Computed values

zinc at the coincidence-lattice interface between the (001) faces of Cu and TiN, ground-state solute site, one solute per 0.83 nm² of interface, lattice-matched at 13:9 surface cells with a 33.7° twist, TiN strained by 1.5% and 1.5% / DFT (r2SCAN) (remark: an idealized interface, with no sites tried inside the TiN) / closest Zn-Cu separation at the solute atom: 2.47 angstrom / QTAIM charge of the Zn solute: 0.32 e / Voronoi cell volume of the Zn solute: 13.6 Å³
atomic H coadsorbed with acetylacetonate on Mo(321) (acac preadsorbed at 1.8 per nm²), 1.67 nm² cell, acac: acetylacetonate / rev-vdW-DF2 (remark: the layer has a lower arrangement that the search missed) / net charge of the adsorbed species by Bader analysis: -0.44 e / ΔΦ (after minus before adsorption): 0.50 eV / highest harmonic wavenumber of the adsorbate: 1309 cm⁻¹
Nb2N (space group P-31m), Zn_{Nb} center / PBEsol on r2SCAN geometries (remark: not checked against measurements) / heat of solution of zinc (references: bulk Zn and bulk Nb): 2.37 eV
Pca2₁ ZrO2 with Mg on 3.12% and Nb on 6.25% of the cation sites, stress-free, one SQS (Zr29Nb2MgO64), homogeneous switching, polar layers become spacers and spacers become polar / DFT-PBEsol (remark: not checked against measurements; another path to the same state is lower) / transition-state energy for polarization switching, relative to the initial polar state: 91.3 meV per formula unit
the aqueous cleavage of the Ge-O bond of Ge(SiH3)3-OH (a cluster model of SiGe) by HF, 3 further explicit waters, etchant at 1 mol/L, direct path with no adduct / B3LYP-D4/C-PCM (remark: this method missed its lab check) / Gibbs free energy at 25 °C of the upper point relative to the lower point (points taken from the ωB97M-V barrier): 66.8 kJ/mol
hydrogen interstitial defect in amorphous In-Sn-Zn oxide of metal composition In:Sn:Zn = 3:1:2, number of atoms: 145, sample index: 3 / HISS (remark: a learned potential made the glass; not checked against measurements) / depth of the (+1/-1) level below the conduction band edge with each charge state at its most stable site and only the hydride counted at -1: -0.90 eV / depth of the thermodynamic transition level ε(+1/-1) below the CBM, using the most stable site for each charge: -0.44 eV
protonolysis reaction Al(C2H5)3(g) + PH3(g) → Al(C2H5)2(PH2)(g) + C2H6(g) / transition-state theory with Eckart tunneling on ωB97M-V//ωB97X-D3(BJ) (remark: this method missed its lab check on rates) / log₁₀ of the rate coefficient in cm³ molecule⁻¹ s⁻¹ at 100 °C in the high-pressure limit: -25.1 / log₁₀ of the rate coefficient in cm³ molecule⁻¹ s⁻¹ at 200 °C in the high-pressure limit: -22.7 / log₁₀ of the rate coefficient in cm³ molecule⁻¹ s⁻¹ at 300 °C in the high-pressure limit: -21.1 / log₁₀ of the rate coefficient in cm³ molecule⁻¹ s⁻¹ at 400 °C in the high-pressure limit: -19.9
cleavage of the Si–O bond by aqueous HF2⁻ in the SiH2(GeH3)-OH cluster model of SiGe, associative pathway, 3 additional explicit waters, etchant concentration 1 mol/L / LC-ωPBE-D3(BJ)/SMD//B3LYP-D4 (remark: this method missed its lab check; the change with temperature is unreliable; rough, as its top isn't a saddle) / log10 of the pseudo-first-order Eyring rate constant per bond in s⁻¹ at 80 °C and 1 mol/L etchant: 3.8
reaction W(C6H6)2* → W(cyclo[CCHCHCHCHCH])(C6H6)* + H* on W(110) / harmonic transition-state theory on RPBE//rev-vdW-DF2 / log10 of the forward rate constant in s⁻¹ at 200 °C: 7.0 / log10 of the forward rate constant in s⁻¹ at 300 °C: 7.9 / log10 of the forward rate constant in s⁻¹ at 400 °C: 8.6 / base-10 logarithm of the reactive sticking coefficient at 300 °C: -7.6
AlAs (space group F-43m), arsenic recoil atom, single 18.8 eV recoil along [0.32 -0.48 1] in a 144-atom cell at 0 K, 4-fold Al coordination, launched 26° from the vector to a bonded neighbour, initial line of flight passing 1.1 Å from the Al atom 2.2 Å ahead / r2SCAN molecular dynamics / PKA displacement at t = 676.29 fs: 0.96 angstrom / PKA displacement at t = 1012.3 fs: 0.37 angstrom
gallium zinc oxide (amorphous, 1 Ga per 2 Zn), O atom (bonded to 1 Ga and 2 Zn; 3.04 Å from the defect) at an O vacancy (charge 0; the missing O was bonded to 1 Ga and 2 Zn; nearest metals Zn at 1.6 Å, Zn at 1.6 Å, Ga at 1.6 Å, Zn at 3.3 Å and Zn at 3.4 Å) / DFT (r2SCAN) (remark: such values missed their lab check; a learned potential made the glass; the sign means little, as η is near 1) / NQCC C_Q for ¹⁷O: 5.12 MHz / asymmetry parameter η of the electric field gradient tensor: 0.90
rhombohedral perovskite AlLaO3, nearest-neighbor Mg_{Al}–N_{O} pair, ground-state structure at each charge state q / DD-r2SCAN (remark: rough, as the host's stress is far from linear; not checked against measurements) / lowest diagonal component of the elastic dipole tensor in its principal axes, for charge state +4 and a Fermi level at the valence band edge (positive if it swells the crystal): 14.6 eV / intermediate principal component of the defect elastic dipole in charge state +4, Fermi energy at the valence-band maximum, positive for a defect that expands the host: 29.7 eV / largest principal value of the elastic dipole tensor in charge state +4 with the Fermi level at the VBM (positive for lattice expansion): 41.7 eV
Si3H8* → SiH3SiH2* + SiH3* on Si-terminated Mo3Si(110) with 3.7 PF3 nm⁻² preadsorbed, surface cell area 1.35 nm² / r2SCAN+rVV10//rev-vdW-DF2 (remark: not checked against measurements; the layer rearranges into a higher form than its reference, and a lower one may exist) / reaction energy at infinite separation of the adsorbed species: -0.73 eV
single interstitial In atom in a-La2O3, charge 0 e, most stable site in each amorphous cell, cell-averaged / DFT (r2SCAN) (remark: not checked against measurements; a learned potential made the glass; the glass settled further in some cells; charge or spin leaves the guest in some cells) / solution energy relative to bulk In: 0.53 eV / E_sol vs. isolated In atom: -1.86 eV
vapor-phase ligand metathesis of BBr(CH3)2 with Al(CH3)3 giving B(CH3)3 and Al(CH3)2Br / PW6B95-D3(BJ)//ωB97X-D3(BJ) (remark: not checked against measurements) / ΔH‡ (298 K, singlet path, vs. separated reactants): -25.8 kJ/mol
outward phosphorus transport at the (111)-oriented platinum surface, 2.1 P/nm², subsurface (≤ 2.15 Å deep) → surface, most stable site of each / BEEF-vdW + harmonic transition-state theory on rescaled rev-vdW-DF2 geometries and vibrations (remark: not checked against measurements; the highest saddle may be that of a move along the surface) / decimal logarithm of the rate constant k in reciprocal seconds at 200 °C: 6.9 / decimal logarithm of the rate constant k in reciprocal seconds at 300 °C: 7.9 / decimal logarithm of the rate constant k in reciprocal seconds at 400 °C: 8.7
an O vacancy in amorphous Ga-Zn oxide (Ga:Zn = 5:1), 174-atom sample no. 7 / HISS + transition-state theory with r2SCAN prefactors (remark: a learned potential made the glass; not checked against measurements) / base-10 logarithm of the defect diffusivity in cm²/s at 100 °C, Fermi energy at the conduction band edge, with trapping at charge 0: -40.0 / base-10 logarithm of the defect diffusivity in cm²/s at 200 °C, Fermi energy at the conduction band edge, with trapping at charge 0: -31.7 / base-10 logarithm of the defect diffusivity in cm²/s at 300 °C, Fermi energy at the conduction band edge, with trapping at charge 0: -26.3
one adsorbed Cr atom on an Ag(111) substrate / transition-state theory on RPBE with r2SCAN+rVV10's prefactor (remark: the same calculation in r2SCAN+rVV10 missed its lab check on barriers; only a scale, as the barrier is under 3 kT) / k_hop per path along the easiest direction (T = 25 °C): 4.1e+11 s⁻¹ / k_hop per path along the easiest direction (T = 100 °C): 5.4e+11 s⁻¹ / k_hop per path along the easiest direction (T = 250 °C): 7.4e+11 s⁻¹ / k_hop per path along the easiest direction (T = 400 °C): 8.8e+11 s⁻¹
amorphous 5:1:6 indium-gallium-zinc oxide, In atom (with a share of the trapped electrons; neighbours O at 2.10, 2.29 and 2.31 Å; nearest metal In at 3.26 Å; 1.68 Å from the defect) at an O vacancy with one H 3.2 Å away (charge -1; as H on metal; the missing O was bonded to 1 In, 1 Ga and 1 Zn; the metals nearest to the vacant site are In at 1.7 Å, In at 2.0 Å, In at 2.3 Å, Zn at 2.3 Å and Zn at 3.7 Å) / LAK on r2SCAN geometries (remark: such values missed their lab check, which had only other elements; a learned potential made the glass; the structure isn't a minimum in HSE06; metals trap two of the electrons, and in HSE06 such forms are almost never as stable as charge +1) / quadrupole coupling constant C_Q of ¹¹⁵In: -272 MHz / asymmetry parameter η of the electric field gradient tensor: 0.73
amorphous 2:3:1 indium-gallium-zinc oxide, O atom (bonded to 1 In and 2 Ga at 1.90 to 2.16 Å), defect-free, melt-quenched sample 6 / LAK on r2SCAN geometries (remark: such values missed their lab check; a learned potential made the glass) / NQCC C_Q for ¹⁷O: 3.59 MHz
(110)-oriented MgF2 surface, ligand transfer F* + SiCl3(CH3) → Cl* + SiFCl2(CH3), which hands Cl to a top Mg atom (originally bonded to 5 F), 1.58 nm² surface cell / r2SCAN+rVV10 (remark: not checked against measurements; the ligand ends on another atom) / ΔE_reaction, most strongly bound state found to noninteracting products: 1.17 eV
N-on-O substitutional defect near the amorphous HfO2/amorphous InGa3Zn2O8 heterointerface, z = 0.6 Å into a-InGa3Zn2O8 (z = 0 at interface 1), bonding neighbors: 1 Ga, 1 Hf, 1 Zn / hybrid DFT (HSE06) (remark: one site in one model; includes a wider rearrangement of the stack; not converged with the cell's size; this method missed its lab check) / effective correlation energy U for defect charge q = +3: 0.44 eV / effective correlation energy U for defect charge q = +2: 0.28 eV / effective correlation energy U for defect charge q = +1: 0.35 eV / effective correlation energy U for defect charge q = 0: -0.68 eV
RuO(chd) adsorbed on Ru(10-15) precovered with 11.8 O per nm², 1.35 nm² cell, chd: 1,3-cyclohexadiene / optB88-vdW//rev-vdW-DF2 (remark: the same calculation in rev-vdW-DF2 missed its lab check on clean surfaces; the layer rearranges into a higher form than its reference, and a lower one may exist; an adsorbed state may be short-lived; the search may have missed a lower arrangement of the layer) / ΔE_form (ref. Ru(s), CH4(g), H2O(g), H2(g)): 6.67 eV
zircon-type HfSiO4, Fe_{Hf} center, ground-state structure at each charge state q / DFT (r2SCAN) (remark: the supercell may bias an open shell's anisotropy; not checked against measurements) / lowest diagonal component of the elastic dipole tensor in its principal axes, for charge state -2 and a Fermi level at the valence band edge (positive if it swells the crystal): 5.0 eV / intermediate principal component of the defect elastic dipole in charge state -2, Fermi energy at the valence-band maximum, positive for a defect that expands the host: 5.0 eV / largest principal value of the elastic dipole tensor in charge state -2 with the Fermi level at the VBM (positive for lattice expansion): 9.4 eV
rhombohedral Bi2Se3, Co_{i} center / r2SCAN+rVV10 / nearest-neighbour Co–Se distance, charge state +2: 2.32 angstrom / nearest-neighbour Co–Se distance, charge state +1: 2.66 angstrom
SiHCl2 adsorbed on Ru/Si-terminated CsCl-type RuSi(110) precovered with 16.5 Ru per nm², surface cell area 0.97 nm² / rev-vdW-DF2 (remark: the surface itself rearranges; the program warned about an electronic state; an adsorbed state may be short-lived) / minimum adsorbate–surface Cl–Ru distance: 2.42 angstrom / minimum adsorbate–surface Si–Ru distance: 2.25 angstrom / d_max(Cl-Si) within the adsorbate: 2.30 angstrom / Si–H bond distance in the adsorbate: 1.49 angstrom
Th diffusion along the coincidence interface of Ir(111) with Ti-terminated TiN(111), matched at 16:13 surface cells, rotated by 13.9°, TiN strained by 0.8% and 0.8% / DFT-PBEsol (remark: the same calculation in r2SCAN missed its lab check; an idealized interface) / Arrhenius activation energy for diffusion along [-101], including any point-defect formation term: 3.15 eV / Arrhenius activation energy for diffusion along [1-21], including any point-defect formation term: 3.15 eV / activation energy in the easiest direction minus the bulk value: -0.23 eV / ΔQ + E_seg for the direction of lowest activation energy, with ΔQ = Q_gb − Q_bulk: -0.95 eV
amorphous 1:2:1 indium-gallium-zinc oxide, In atom (bonded to 5 O; 3.73 Å from the defect) at an O vacancy holding two H (charge +2; as one H on metal and a hydroxyl; the missing O was bonded to 2 In, 1 Ga and 1 Zn; nearest metals Zn at 2.0 Å, In at 2.2 Å, In at 2.3 Å, Ga at 2.5 Å and In at 3.4 Å) / DFT (r2SCAN) (remark: such values missed their lab check, which had only other elements; a learned potential made the glass) / quadrupole coupling constant C_Q of ¹¹⁵In: 414 MHz / asymmetry parameter η of the electric field gradient tensor: 0.72
a-SiO2 surface model carrying 1.4 free OH per square nanometre, one impact of a neutral 35 eV Ar atom, incidence along the surface normal, lateral distance 0.34 Å to the O atom 0.6 Å below the top and 1.46 Å to the Si atom 1.2 Å below the top, slab temperature 0 K, at peak projectile force / r2SCAN+rVV10 on r2SCAN geometries (remark: not checked against measurements; one trajectory, not a mean; a learned potential made the glass) / potential energy with respect to the substrate at rest and the projectile at infinite separation: 11.50 eV
MgO, nearest-neighbor Ga_{Mg}–Li_{Mg} pair, charge -1, spin 1/2, about C2v symmetry, nucleus: Mg with 6 O at 2.02 to 2.11 Å, 4.36 Å from the atom with the most spin, mean of 2 alike / r2SCAN on HSE06 geometries (remark: this charge is never the stable one) / C_Q(²⁵Mg): -5.08 MHz / local spin population from Voronoi analysis: 0.009 electrons
indium zinc oxide (amorphous, 1 In per 1 Zn), O atom (neighbours Zn at 1.95 Å (which has 4 O), In at 2.07 Å (5 O), In at 2.13 Å (5 O); 3.56 Å from the defect) at an O vacancy (charge 0; the missing O was bonded to 1 In and 3 Zn; nearest metals In at 1.5 Å, Zn at 1.9 Å, Zn at 2.2 Å, Zn at 2.9 Å and Zn at 3.3 Å) / HSE06 on r2SCAN geometries (remark: such values missed their lab check; a learned potential made the glass) / NQCC C_Q for ¹⁷O: 5.47 MHz / asymmetry parameter η of the electric field gradient tensor: 0.62
interstitial carbon close to the interface of Al2O3 with the (0001) face of 4H-SiC, 1.7 Å into the 4H-SiC from interface 2, the C face, (000-1), of 4H-SiC against Al2O3, bonded to 2 C at charge +2, bonded to 2 C + 1 Si at charge -2 / DFT (r2SCAN) (remark: one site in one model; shallow levels aren't counted; includes a wider rearrangement of the stack; the defect moves or rebonds away from this site) / equilibrium defect charge at E_F − E_V = 0, referenced to the 4H-SiC valence band: 2 e / q at E_F = E_CBM (4H-SiC): -2 e